SevenNet-0 (machine-learned potential) gives V_Te× (site 2 of 2) in BaPdTe (space group P-6m2) (vs. pure elements, 36 atoms/cell) a formation energy of 2.80 eV. PBEsol gives TaNi3Pd3Al (space group Fmm2) a volume of 13.1 Å^3/atom. PBEsol gives TiPtAu (space group P4/nmm) an incompressibility of 200 GPa. r2SCAN predicts that NbMoCr4 (space group F-43m) has a lattice parameter along the a axis of 6.841 Å. LDA gives a (11-20) film of MgHfAs2 (about 8 Å thick (on the ordered crystal's own axes), with Bi for the outermost As) a DOS near EF (about ±0.2 eV) of 0.403 states/eV per atom. r2SCAN predicts that a 2D sheet of AgCrP2S6 (space group P2/c) (number of layers: 1) (remark: not the ground state) has an electron affinity (EA) of 4.82 eV. PET-MAD-S 1.6 (machine-learned potential) predicts that the Sc5GeTe5 (100) surface (space group C2/m) (18.1-Å-thick slab) has a surface energy γ of 0.90 J m-2. HSE06 gives Sb_Mn× in LiMnSb (space group P4/nmm) (vs. pure elements, 24 atoms/cell) (remark: doubtful: it includes the strain energy of another functional's geometry) a formation energy of 2.65 eV. r2SCAN predicts that the (110) surface of SrCaSi (space group F-43m) (5.2 Å film) has an electron affinity (EA) of 2.34 eV. OFR2 predicts that Bi_Si in CrFeSi (space group F-43m) (sublattice concentration 1/16) (remark: doubtful: the moment doesn't fit the electron count, so bands are partly filled on this k-mesh) has a net spin magnetisation per cell of 0.778 Bohr magnetons and a largest local magnetic moment (spin contribution) of 0.112 Bohr magnetons. HSE06 gives a neutral Y vacancy in Na2YScSe4 (space group P2/m) (32-atom cell, from the pure elements) (remark: doubtful: it includes the strain energy of another functional's geometry) a formation energy of 9.48 eV. PBEsol gives a (110)-oriented slab of La2Sc (ca. 10 Å thick, outermost lanthanum exchanged for cerium) an average nearest-neighbor distance of 3.165 Å, a thickness d from the bottommost to the topmost atom of 7.245 Å and a nearest-neighbour distance from a substitution site to the rest of the slab of 3.241 Å.